DFT (r2SCAN) gives monoclinic N3 Y2 Zr2 (C2/m) a ρ(300 K) for 8 nm × 8 nm wire (r2SCAN, SOC-corrected where applicable) of 68.4 micro-ohm cm, a τ<sub>Drude</sub> (300 K, r2SCAN, SOC-corrected where applicable) of 12.5 fs, a ρ<sub>ph</sub>(77 K) from Ziman's formula (r2SCAN, with any SOC correction) of 4.55 micro-ohm cm, a plasma energy ħω_p calculated with r2SCAN, including any SOC shift of 2.72 eV, a phonon-limited TCR at 300 K (r2SCAN, including any SOC correction) of 0.427 % per K and a ratio of the largest to the smallest principal resistivity of 1.54. DFT (r2SCAN) predicts that rhombohedral Al9 La1 Y2 (R-3m) has a ρ(300 K) for 8 nm × 8 nm wire (r2SCAN, SOC-corrected where applicable) of 53.9 micro-ohm cm, a τ<sub>Drude</sub> (300 K, r2SCAN, SOC-corrected where applicable) of 11.8 fs, a ρ<sub>ph</sub>(77 K) from Ziman's formula (r2SCAN, with any SOC correction) of 4.64 micro-ohm cm, a plasma energy ħω_p calculated with r2SCAN, including any SOC shift of 3.52 eV, a phonon-limited TCR at 300 K (r2SCAN, including any SOC correction) of 0.377 % per K and a ratio of worst-direction to best-direction resistivity in r2SCAN, after any SOC correction of 1.33. DFT (r2SCAN) predicts that Mg3B5C (R32) has a ρ(300 K) for 8 nm × 8 nm wire (r2SCAN, SOC-corrected where applicable) of 23.3 micro-ohm cm, a τ<sub>Drude</sub> (300 K, r2SCAN, SOC-corrected where applicable) of 45.2 fs, a ρ<sub>ph</sub>(77 K) from Ziman's formula (r2SCAN, with any SOC correction) of 0.08 micro-ohm cm, a plasma energy ħω_p calculated with r2SCAN, including any SOC shift of 5.33 eV, a phonon-limited TCR at 300 K (r2SCAN, including any SOC correction) of 0.674 % per K and a ratio of worst-direction to best-direction resistivity in r2SCAN, after any SOC correction of 1.19. DFT (r2SCAN) gives Sc3N2S (P63/mmc) (spin-orbit: if heavy) a ρ(300 K) for 8 nm × 8 nm wire (r2SCAN, SOC-corrected where applicable) of 22.7 micro-ohm cm. DFT (r2SCAN) gives V<sub>2</sub>GaC MAX phase (spin-orbit: if heavy) a ρ(300 K) for 8 nm × 8 nm wire (r2SCAN, SOC-corrected where applicable) of 26.8 micro-ohm cm. DFT (r2SCAN) gives orthorhombic Ag1 Ca3 Mg1 Pd2 (Cmcm) (spin-orbit: if heavy) a ρ(300 K) for 8 nm × 8 nm wire (r2SCAN, SOC-corrected where applicable) of 24.6 micro-ohm cm. DFT (r2SCAN) gives rhombohedral C3 Nb4 (R-3m) (spin-orbit: if heavy) a ρ(300 K) for 8 nm × 8 nm wire (r2SCAN, SOC-corrected where applicable) of 43.7 micro-ohm cm. DFT (r2SCAN) gives cubic Se3 Si1 Y4 (Pm-3m) (spin-orbit: if heavy) a ρ(300 K) for 8 nm × 8 nm wire (r2SCAN, SOC-corrected where applicable) of 40.8 micro-ohm cm. DFT (r2SCAN) gives hexagonal B10 S2 Sc7 (P-6m2) (spin-orbit: if heavy) a ρ(300 K) for 8 nm × 8 nm wire (r2SCAN, SOC-corrected where applicable) of 21.2 micro-ohm cm. DFT (r2SCAN) predicts that tetragonal N1 O1 Sc2 (P4/nmm) (spin-orbit: if heavy) has a ρ(300 K) for 8 nm × 8 nm wire (r2SCAN, SOC-corrected where applicable) of 24.8 micro-ohm cm. DFT (r2SCAN) predicts that rhombohedral As1 S1 Sc2 (R-3m) (spin-orbit: if heavy) has a ρ(300 K) for 8 nm × 8 nm wire (r2SCAN, SOC-corrected where applicable) of 37.0 micro-ohm cm. DFT (r2SCAN) predicts that epsilon-Ti<sub>2</sub>N (spin-orbit: if heavy) has a ρ(300 K) for 8 nm × 8 nm wire (r2SCAN, SOC-corrected where applicable) of 18.5 micro-ohm cm. DFT (r2SCAN) gives Y2Zr3Ru2 (C2/c) (spin-orbit: if heavy) a ρ(300 K) for 8 nm × 8 nm wire (r2SCAN, SOC-corrected where applicable) of 203.7 micro-ohm cm. DFT (r2SCAN) predicts that tetragonal Cu2 In2 Pd5 (P4<sub>2</sub>/mnm) (spin-orbit: if heavy) has a ρ(300 K) for 8 nm × 8 nm wire (r2SCAN, SOC-corrected where applicable) of 17.4 micro-ohm cm. DFT (r2SCAN) gives hexagonal B1 Sc2 Se1 (P6<sub>3</sub>/mmc) (spin-orbit: if heavy) a ρ(300 K) for 8 nm × 8 nm wire (r2SCAN, SOC-corrected where applicable) of 52.0 micro-ohm cm. DFT (r2SCAN) gives C54 TiSi<sub>2</sub> (spin-orbit: if heavy) a ρ(300 K) for 8 nm × 8 nm wire (r2SCAN, SOC-corrected where applicable) of 22.4 micro-ohm cm. DFT (r2SCAN) predicts that cubic N4 Sc3 Ti1 (Pm-3m) (spin-orbit: if heavy) has a ρ(300 K) for 8 nm × 8 nm wire (r2SCAN, SOC-corrected where applicable) of 39.8 micro-ohm cm. DFT (r2SCAN) predicts that tetragonal La2 Si3 Zn5 (P4mm) (spin-orbit: if heavy) has a ρ(300 K) for 8 nm × 8 nm wire (r2SCAN, SOC-corrected where applicable) of 62.3 micro-ohm cm. DFT (r2SCAN) gives AlB2 (P6/mmm) (spin-orbit: if heavy) a ρ(300 K) for 8 nm × 8 nm wire (r2SCAN, SOC-corrected where applicable) of 12.4 micro-ohm cm. DFT (r2SCAN) gives orthorhombic Al1 Ge1 Ti1 (Cmcm) (spin-orbit: if heavy) a ρ(300 K) for 8 nm × 8 nm wire (r2SCAN, SOC-corrected where applicable) of 21.3 micro-ohm cm. DFT (r2SCAN) predicts that monoclinic C4 Ru1 Sc3 (C2/m) (spin-orbit: if heavy) has a ρ(300 K) for 8 nm × 8 nm wire (r2SCAN, SOC-corrected where applicable) of 40.4 micro-ohm cm. DFT (r2SCAN) gives cubic Al1 La3 O1 (Pm-3m) (spin-orbit: if heavy) a ρ(300 K) for 8 nm × 8 nm wire (r2SCAN, SOC-corrected where applicable) of 35.8 micro-ohm cm. DFT (r2SCAN) gives hexagonal B5 Be1 Sc3 (P-62m) (spin-orbit: if heavy) a ρ(300 K) for 8 nm × 8 nm wire (r2SCAN, SOC-corrected where applicable) of 26.6 micro-ohm cm. DFT (r2SCAN) predicts that Sc3GaO (Pm-3m) (spin-orbit: if heavy) has a ρ(300 K) for 8 nm × 8 nm wire (r2SCAN, SOC-corrected where applicable) of 49.3 micro-ohm cm. DFT (r2SCAN) gives hexagonal B6 Mg1 Ti1 Zr1 (P6mm) (spin-orbit: if heavy) a ρ(300 K) for 8 nm × 8 nm wire (r2SCAN, SOC-corrected where applicable) of 29.2 micro-ohm cm. DFT (r2SCAN) gives Cu2Zn2Ga (P-3m1) (spin-orbit: if heavy) a ρ(300 K) for 8 nm × 8 nm wire (r2SCAN, SOC-corrected where applicable) of 14.0 micro-ohm cm. DFT (r2SCAN) gives cubic Al1 Ga1 Sc2 (Fm-3m) (spin-orbit: if heavy) a ρ(300 K) for 8 nm × 8 nm wire (r2SCAN, SOC-corrected where applicable) of 43.1 micro-ohm cm. DFT (r2SCAN) gives Li8NiPd3Si4 (P-43m) (spin-orbit: if heavy) a ρ(300 K) for 8 nm × 8 nm wire (r2SCAN, SOC-corrected where applicable) of 25.3 micro-ohm cm. DFT (r2SCAN) predicts that orthorhombic Ag1 Cu7 (Pmmm) has a ρ(300 K) for 8 nm × 8 nm wire (r2SCAN, SOC-corrected where applicable) of 8.5 micro-ohm cm, an electron mean free time in the Drude model at 300 K of 31.8 fs, a ρ<sub>ph</sub>(77 K) from Ziman's formula (r2SCAN, with any SOC correction) of 0.32 micro-ohm cm, a r2SCAN plasma frequency of 8.58 eV, a phonon-limited TCR at 300 K (r2SCAN, including any SOC correction) of 0.361 % per K and a ratio of worst-direction to best-direction resistivity in r2SCAN, after any SOC correction of 1.16. DFT (r2SCAN) predicts that orthorhombic K3 O1 Rb1 (Cmcm) (spin-orbit: if heavy) has a ρ(300 K) for 8 nm × 8 nm wire (r2SCAN, SOC-corrected where applicable) of 83.1 micro-ohm cm. DFT (r2SCAN) gives tetragonal Be1 Ga1 Ni2 (P4/mmm) (spin-orbit: if heavy) a ρ(300 K) for 8 nm × 8 nm wire (r2SCAN, SOC-corrected where applicable) of 15.7 micro-ohm cm. DFT (r2SCAN) gives trigonal B8 Mg1 N3 Sc6 (P-3m1) (spin-orbit: if heavy) a ρ(300 K) for 8 nm × 8 nm wire (r2SCAN, SOC-corrected where applicable) of 27.3 micro-ohm cm.